Computed values

Compound  Symmetry  System  Theory  Remark  Result
anticotunnite dilithium oxide  -  +1.5% uniaxial strain parallel to [001]  r2SCAN meta-GGA  -  hole eff. mass (directional harmonic avg.) 1.560 m_0
C3 N3 Ta4 V2  P3m1  fixed V2W4C3N3 cell  r2SCAN meta-GGA  -  DOS within ~0.4 eV of EF 0.529 states/eV per atom; Hill shear modulus 213.8 GPa; E_VRH 544.1 GPa; C11 690.5 GPa; C12 276.2 GPa; C13 185.7 GPa
C3 Hf3 Mo2 N2  I4/mmm  -  PBEsol+DMFT  -  largest persistent d-electron local moment in the paramagnet 0.123 μ_B; maximum instantaneous local moment of a d shell 1.745 μ_B; quasiparticle mass enhancement 1/Z 1.095
C6H8Al2O4  P-1  +2% strain along the [001] axis, no transverse cell relaxation  HSE06+D3(BJ)  -  conduction-band effective mass 0.79 m_0
ordered In0.25Al0.75P0.25As0.75  Pmm2  -  HSE06 hybrid DFT  -  average volume per atom 23.5 Å³/atom
K1 O6 Sn1 Ta2  Fm-3m  -  r2SCAN meta-GGA  -  compression modulus 209 GPa
Mg1 Rh4 Ti1 Zn2  I-4m2  -  r2SCAN meta-GGA  -  ρ_calc 9.213 g cm⁻³; mean nearest-neighbor separation 2.602 Å; lattice parameter a 6.056 Å; c lattice constant 12.08 Å
C5H3ClN2O2  P1  8 GPa  MACE-MPA-0+D3(BJ) (machine-learned potential)  without LO-TO splitting  highest optical phonon frequency at Γ 3251 1/cm